Calculated properties

Q: What does rev-vdW-DF2 give for the band of the O-H stretch of OH bonded to Hf (one mode per cell) at the reacting site before the step OH* + MeSO3H → O3SMe* + H2O on hydroxylated monoclinic HfO2(-111), with 2.3 terminal OH and 2.3 bridging OH per nm² (1.3 nm² cell)?
A: The mean length of the stretching bonds is 0.972 Å.

Task: estimate the rev-vdW-DF2 result for the band of the antisymmetric N-H stretch of NH2 bonded to Si (one mode per cell) at the reacting site after the step N-H* + Hf(NMe2)4 → N-Hf(NMe2)3* + HNMe2 on β-Si3N4(0001) (NH2: 6.0 nm⁻², NH: 6.0 nm⁻²) (in-plane cell area of 1.5 nm²) (remark: the product may have lower forms).
Answer: mean length of the stretching bonds 1.023 Å

Task: estimate the r2SCAN+rVV10 result for the band of the symmetric Si-C stretch of CH3 bonded to Mo and Si (one mode per cell) at the reacting site before the step Cl* + SiMe3* → SiMe3Cl (earlier: SiMe3Cl dissociates at its bond to Cl) on bare molybdenum (110) substrate (in-plane cell area of 1.1 nm²).
Answer: mean length of the stretching bonds 1.917 Å and Cartesian force constant between the bond's two atoms (along the bond) 10.0 eV/Å²

Task: estimate the rev-vdW-DF2 result for the band of the C-H stretch of CH bonded to two C and Co (2 modes per cell) at the reacting site after the step aniline → NHPh* + H* (aniline dissociates at a bond to H) on bare cobalt (0001) substrate (in-plane cell area of 0.8 nm²) (remark: the product may have lower forms).
Answer: mean length of the stretching bonds 1.094 Å

Task: estimate the rev-vdW-DF2 result for the band of the Si-C stretch of CH2 bonded to C and Si (mixed with the symmetric Si-O stretch of O bonded to two Si; skeletal bend at Si bonded to C, two Cl and O; one mode per cell) at the reacting site after the step O-H* + Si(nPr)Cl3 → O-Si(nPr)Cl2* + HCl on OH-terminated α-cristobalite SiO2(101) with 4.9 single Si-OH groups per nm² (in-plane cell area of 1.6 nm²) (remark: the product may have lower forms).
Answer: mean length of the stretching bonds 1.853 Å

Q: What does r2SCAN+rVV10 give for the band of the Si-H stretch of SiH2 bonded to Cl and Ge (2 modes per cell) at the reacting site after the step SiH3Cl(g) → SiH2Cl* + H* (at the two atoms of one dimer (bare Si and bare Ge)) on clean Si(001)-2×1 (2.4 nm² cell) (remark: the product may have lower forms)?
A: The mean length of the stretching bonds is 1.482 Å and the Cartesian force constant between the bond's two atoms (along the bond) is 17.0 eV/Å².

Task: estimate the rev-vdW-DF2 result for the band of the antisymmetric C-H stretch of CH3 bonded to N (the lower in wavenumber of 2 such; 9 modes per cell) at the reacting site after the step S-H* + Hf(NMe2)4 → S-Hf(NMe2)3* + HNMe2 on (2×1)-reconstructed Ge(100) surface with each dimer capped by one SH and one H and all SH on the same side of the row (in-plane cell area of 1.3 nm²) (remark: the product may have lower forms).
Answer: mean length of the stretching bonds 1.109 Å

Task: estimate the rev-vdW-DF2 result for the band of the W-C stretch of C bonded to O and W (mixed with the skeletal bend at C bonded to O and Ru; 2 modes per cell) at the reacting site after the step W(CO)5* → W(CO)4* + CO* (earlier: W(CO)6 dissociates at its bond to CO) on bare ruthenium (0001) substrate (in-plane cell area of 1.0 nm²) (remark: the product may have lower forms).
Answer: mean length of the stretching bonds 2.035 Å

Task: estimate the rev-vdW-DF2 result for the band of the O-H stretch of hydrogen-bonded OH bonded to two Al (one mode per cell) at the reacting site after the step O-H* + SiH3(NSi2H6) → O-SiH3* + disilazane on hydroxylated α-Al2O3(0001) surface with 15.3 bridging OH groups per nm² (in-plane cell area of 1.4 nm²) (remark: the product may have lower forms).
Answer: mean length of the stretching bonds 0.971 Å

Task: estimate the DFT-PBEsol result for the band of the antisymmetric C-H stretch of CH3 bonded to N (mixed with the C-H stretch of CH3 bonded to N; the 2nd highest in wavenumber of 3 such; 7 modes per cell) at the reacting site after the step Hf(NMe2)4 → Hf(NMe2)3* + NMe2* on uncovered AlN(10-10) (in-plane cell area of 0.9 nm²) (remark: the product may have lower forms).
Answer: mean length of the stretching bonds 1.110 Å

Task: estimate the rev-vdW-DF2 result for the band of the Hf-O stretch of O bonded to Hf and Si (mixed with the motion of the slab's own bonds; one mode per cell) at the reacting site after the step O-H* + Hf(NMe2)4 → O-Hf(NMe2)3* + HNMe2 on Si0.5Ge0.5(100) with every dimer's Si capped by OH and its Ge by H, the OH groups on alternate sides of the row (in-plane cell area of 1.2 nm²) (remark: one random arrangement of the alloy; the product may have lower forms).
Answer: mean length of the stretching bonds 1.993 Å

Task: estimate the DFT-PBEsol result for the band of the symmetric Mo-O stretch of O bonded to Mo (one mode per cell) at the reacting site after the step O-H* + MoO2Cl2 → O-MoO2Cl* + HCl on (110) face of GaAs whose topmost Ga atoms each carry one OH and whose topmost As atoms each carry one H (in-plane cell area of 1.4 nm²) (remark: the product may have lower forms).
Answer: mean length of the stretching bonds 1.709 Å

Task: estimate the DFT-PBEsol result for the band of the antisymmetric C-H stretch of CH3 bonded to Si (6 modes per cell) at the reacting site after the step O-H* + SiMe3(NMe2) → O-SiMe3* + HNMe2 on TiN(111), with a full layer of O in the places of the next N, and H on one O in three (0.9 nm² cell) (remark: an idealized termination; the product may have lower forms).
Answer: mean length of the stretching bonds 1.103 Å

Q: What does rev-vdW-DF2 give for the band of the Ru-O stretch of O bonded to Ru (one mode per cell) at the reacting site after the step RuO4 → RuO3* + O* on bare iridium (111) substrate (in-plane cell area of 1.0 nm²) (remark: the product may have lower forms)?
A: The mean length of the stretching bonds is 1.682 Å.

Q: What does rev-vdW-DF2 give for the band of the antisymmetric Si-O stretch of O bonded to Ga and Si (mixed with the Ga-O stretch of O bonded to Ga and Si; one mode per cell) at the reacting site after the step O-H* + O-SiH2(NHtBu)* → (O)2SiH2* + tBuNH2 (earlier: SiH2(NHtBu)2 binds at O-H and loses NHtBu as tBuNH2) on a-InGaZnO4 (6.9 OH/nm²) (in-plane cell area of 1.2 nm²) (remark: one small patch, and a learned potential made the glass; the product may have lower forms)?
A: The mean length of the stretching bonds is 1.646 Å.

Task: estimate the r2SCAN+rVV10 result for the band of the symmetric Mo-C stretch of C bonded to Mo and O (mixed with the skeletal bend at C bonded to Mo and O; one mode per cell) at the reacting site after the step Mo(CO)6 → Mo(CO)5* + CO* on bare copper (111) substrate (in-plane cell area of 0.9 nm²) (remark: the product may have lower forms).
Answer: mean length of the stretching bonds 2.017 Å, Cartesian force constant between the bond's two atoms (along the bond) 8.9 eV/Å² and share of the named motion in the band 76 %